| Compound | System | Functional | Remark | Result |
|---|---|---|---|---|
| amorphous In-Ga oxide (In:Ga = 2:1) | O atom (bonded to 2 In and 2 Ga; 2.91 Å from the defect) at an O vacancy holding two H (charge 0; as two H on metals; the missing O was bonded to 1 In and 2 Ga; nearest metals Ga at 1.9 Å, Ga at 2.0 Å, In at 2.5 Å, In at 3.1 Å and In at 3.3 Å) | r²SCAN | such values missed their lab check; a learned potential made the glass | ¹⁷O quadrupolar coupling constant C_Q 1.25 MHz; quadrupolar asymmetry parameter ηQ 0.84 |
| gallium zinc oxide (amorphous, 5 Ga per 1 Zn) | O atom (bonded to 2 Ga and 2 Zn; 2.87 Å from the defect) at interstitial H (charge +1; as a hydroxyl; nearest metals Ga at 2.4 Å, Ga at 2.5 Å, Ga at 2.9 Å, Ga at 3.0 Å and Ga at 3.0 Å) | r²SCAN | such values missed their lab check; a learned potential made the glass; the sign means little, as η is near 1 | ¹⁷O quadrupolar coupling constant C_Q 2.16 MHz; quadrupolar asymmetry parameter ηQ 0.93 |
| indium gallium oxide (amorphous, 1 In per 5 Ga) | O atom (bonded to 1 In and 2 Ga; 3.22 Å from the defect) at interstitial H (charge -1; as H on metal; nearest metals Ga at 1.6 Å, Ga at 2.3 Å, Ga at 2.4 Å, Ga at 2.8 Å and Ga at 3.0 Å) | LAK on r²SCAN geometries | such values missed their lab check; a learned potential made the glass; usually not the lowest form at this charge | ¹⁷O quadrupolar coupling constant C_Q 5.31 MHz |
| amorphous In-Ga-Zn-O (In:Ga:Zn = 1:2:1) | O atom (bonded to 2 In and 1 Ga; 3.55 Å from the defect) at an O vacancy holding two H (charge 0; as two H on metals; the missing O was bonded to 2 Ga and 1 Zn; nearest metals Zn at 1.7 Å, Ga at 1.9 Å, Ga at 2.1 Å, Ga at 3.1 Å and Zn at 3.3 Å) | HSE06 on r²SCAN geometries | such values missed their lab check; a learned potential made the glass | ¹⁷O quadrupolar coupling constant C_Q 4.90 MHz |
| gallium zinc oxide (amorphous, 1 Ga per 1 Zn) | O atom (bonded to 2 Ga and 1 Zn at 1.82 to 2.01 Å), defect-free, quenched sample 3 | LAK on r²SCAN geometries | such values missed their lab check; a learned potential made the glass | ¹⁷O quadrupolar coupling constant C_Q 5.41 MHz |
| amorphous In-Ga-Zn oxide (In:Ga:Zn = 2:1:3) | O atom (neighbours Ga at 1.84 Å (which has 4 O), In at 2.11 Å (5 O), In at 2.17 Å (5 O); 2.37 Å from the defect) at an O vacancy holding one H (charge +1; as H on metal; the missing O was bonded to 1 In, 1 Ga and 2 Zn; nearest metals Zn at 1.8 Å, Zn at 1.9 Å, In at 2.2 Å, Ga at 2.3 Å and Zn at 3.4 Å) | HSE06 on r²SCAN geometries | such values missed their lab check; a learned potential made the glass; the sign means little, as η is near 1 | ¹⁷O quadrupolar coupling constant C_Q 2.86 MHz; quadrupolar asymmetry parameter ηQ 0.81 |
| indium zinc oxide (amorphous, 1 In per 2 Zn) | O atom (bonded to 4 Zn; 3.15 Å from the defect) at an O vacancy (charge +2; the missing O was bonded to 5 Zn; nearest metals Zn at 2.0 Å, Zn at 2.1 Å, Zn at 2.1 Å, Zn at 2.5 Å and Zn at 2.5 Å) | r²SCAN | such values missed their lab check; a learned potential made the glass; includes a lasting rearrangement of the glass | ¹⁷O quadrupolar coupling constant C_Q 2.65 MHz; quadrupolar asymmetry parameter ηQ 0.86 |
| amorphous In-Ga-Zn-O (In:Ga:Zn = 2:1:2) | O atom (bonded to 1 In, 1 Ga and 1 Zn at 1.85 to 2.07 Å), defect-free, quenched sample 6 | LAK on r²SCAN geometries | such values missed their lab check; a learned potential made the glass | ¹⁷O quadrupolar coupling constant C_Q 4.70 MHz |
| indium zinc oxide (amorphous, 2 In per 1 Zn) | O atom (bonded to 4 In at 2.15 to 2.28 Å), defect-free, quenched sample 4 | LAK on r²SCAN geometries | such values missed their lab check; a learned potential made the glass | ¹⁷O quadrupolar coupling constant C_Q 1.57 MHz |
| amorphous InGaZnO4 of low density (5.53 g/cm³) | O atom (bonded to 2 In and 1 Zn; 3.62 Å from the defect) at interstitial H (charge +1; as a hydroxyl; nearest metals Ga at 2.3 Å, Zn at 2.3 Å, Zn at 2.7 Å, Ga at 2.8 Å and In at 3.0 Å) | r²SCAN | such values missed their lab check; a learned potential made the glass | ¹⁷O quadrupolar coupling constant C_Q 5.85 MHz; quadrupolar asymmetry parameter ηQ 0.82 |
| amorphous In-Ga-Zn-O (In:Ga:Zn = 5:1:6) | O atom (bonded to 2 In and 2 Zn at 2.01 to 2.18 Å), defect-free, quenched sample 7 | LAK on r²SCAN geometries | such values missed their lab check; a learned potential made the glass | ¹⁷O quadrupolar coupling constant C_Q -2.28 MHz |
| amorphous In-Ga-Zn oxide (In:Ga:Zn = 3:1:1) | O atom (bonded to 2 In, 1 Ga and 1 Zn; 3.22 Å from the defect) at an O vacancy holding two H (charge +2; as one H on metal and a hydroxyl; the missing O was bonded to 3 In and 1 Zn; nearest metals In at 2.1 Å, In at 2.2 Å, Zn at 2.7 Å, In at 2.7 Å and Zn at 2.9 Å) | LAK on r²SCAN geometries | such values missed their lab check; a learned potential made the glass | ¹⁷O quadrupolar coupling constant C_Q -1.99 MHz |